Simulation summary

crystal, case, functional, remark, result
reaction O2* → 2 O* on Ru(0001) precovered with 2.0 tmm per nm², "1.02 nm² cell, tmm: trimethylenemethane", harmonic transition-state theory on RPBE//rev-vdW-DF2, "an adsorbed state may be short-lived; it may split as it lands; no saddle, as the path falls straight to the products", decadic logarithm of the forward rate coefficient in s⁻¹ at 200 °C 12.9; decadic logarithm of the forward rate coefficient in s⁻¹ at 300 °C 12.8; decadic logarithm of the forward rate coefficient in s⁻¹ at 400 °C 12.8
the reaction Rh(CH3)(PF3)2* + H* → Rh(PF3)2* + CH4* on Al/Rh-terminated RhAl(110), -, harmonic transition-state theory on rev-vdW-DF2, this method missed its lab check on barriers, "log10(kf/s⁻¹) at 200 °C, per site at unit coverages 8.3; log10(kf/s⁻¹) at 300 °C, per site at unit coverages 9.2; log10(kf/s⁻¹) at 400 °C, per site at unit coverages 9.8; log10 of the backward rate constant in site⁻¹ s⁻¹ at 300 °C and unit coverages 0.5"